{"compound": "rhombohedral MnPdS₂", "space_group": "R3̄m", "method": "LDA", "orbital moment of the most magnetic element [Bohr magnetons]": 0.011}
{"compound": "rhombohedral Mg₂RhAl₃", "space_group": "R3̄m", "system": "external pressure of 5 GPa", "method": "WC", "DOS within ~0.2 eV of EF [states/eV per atom]": 0.320}
{"compound": "tetragonal CsRbBrI", "space_group": "P4/mmm", "method": "B3PW91", "computed electronic band gap [eV]": 5.45}
{"compound": "monoclinic C₂MgN₂Se₂", "space_group": "P2₁/c", "system": "external pressure of 1.5 GPa", "method": "PET-OMAD-S+D3(BJ) (machine-learned potential)", "mean atomic volume [A^3/atom]": 16.5}
{"compound": "tetragonal Rb₂GeBr₂I₂", "space_group": "I4/mmm", "method": "r²SCAN", "me* [m₀]": 0.19}
{"compound": "cubic Rh₃Co", "space_group": "Pm3̄m", "method": "OFR2", "mean atomic volume [A^3/atom]": 13.0}
{"compound": "orthorhombic Ag₂Cu₇", "space_group": "Immm", "method": "GGA-PBEsol", "formation energy from the elements [eV per atom]": 0.05}
{"compound": "monoclinic LaLu₅N₆", "space_group": "C2/m", "method": "GGA-PBEsol", "formation energy from the elements [eV per atom]": -1.77}
{"compound": "Cr2Mn3Al", "space_group": "P4/mmm", "system": "at 2.5 GPa", "method": "r²SCAN", "volume change [%]": -0.961}
{"compound": "MnCoTiSi2", "space_group": "I-4m2", "method": "LDA", "formation energy from the elements [eV per atom]": -0.52}
{"compound": "trigonal NbW₃Se₅Te₃", "space_group": "P3m1", "method": "rVV10", "mean atomic volume [A^3/atom]": 23.6}
{"compound": "trigonal HfTaSnSe₆", "space_group": "P3m1", "method": "MS2", "DOS within ~0.2 eV of EF [states/eV per atom]": 0.285}
{"compound": "orthorhombic Ba₂ScTaO₆", "space_group": "Pmm2", "method": "GGA-PBEsol", "formation energy from the elements [eV per atom]": -3.27}
{"compound": "Ni2CuSn", "space_group": "P4/mmm", "method": "SCAN+rVV10", "DOS within ~0.2 eV of EF [states/eV per atom]": 0.507, "Fermi-surface average of vF [10⁵ m/s]": 4.965}
{"compound": "YbPdAs", "space_group": "P-62m", "method": "MACE-MPA-0 (machine-learned potential)", "mean atomic volume [A^3/atom]": 19.2}
{"compound": "TiVCr2N4", "space_group": "Pmmm", "method": "HSE", "remark": "doubtful", "largest local spin magnetic moment μ_spin [Bohr magnetons]": 2.713}
{"compound": "monoclinic RaSrO₄", "space_group": "C2/m", "system": "external pressure of 12 GPa", "method": "HSE", "me* [m₀]": 0.53}
{"compound": "orthorhombic Zn₆SSe₂Te₃", "space_group": "Aem2", "method": "LDA", "remark": "doubtful: it includes the strain energy of another functional's geometry", "formation energy from the elements [eV per atom]": -0.54}
{"compound": "tetragonal CdSiP₂", "space_group": "P4̄m2", "method": "BLYP", "remark": "doubtful: the gap is so narrow that the bands may be crossed or inverted", "computed smallest direct gap [eV]": 0.127, "expt.": "CdSiP2 (I-42d): smallest direct gap 2.65 eV (298 K)"}
{"compound": "tetragonal Pt₄NiAg", "space_group": "P4/mmm", "system": "AFM, alternating (100) planes", "method": "BEEF-vdW", "remark": "doubtful: it includes the strain energy of another functional's geometry", "total energy relative to the FM-initialised calculation [meV per Ni atom]": 41.88}
{"compound": "cubic FeCo₇", "space_group": "Fm3̄m", "method": "MS-B86bl", "mean atomic volume [A^3/atom]": 11.0}
{"compound": "tetragonal ScCo₂Ga₂", "space_group": "I4/mmm", "system": "lattice parameters set to YCo₂Ga₂ values", "method": "HSE", "DOS within ~0.2 eV of EF [states/eV per atom]": 0.393}
{"compound": "Gd3Cd7", "space_group": "Cmmm", "method": "HSE", "net magnetic moment μ [Bohr magnetons per atom]": 2.24}
{"compound": "Cs2NbO3F", "space_group": "I4mm", "method": "SevenNet-0 (machine-learned potential)", "formation energy from the elements [eV per atom]": -2.46}